First-principles data

Q: What does PET-OMat-S (machine-learned potential) give for GaIn2AsSb2 (Imm2)?
A: The bulk modulus is 42 GPa.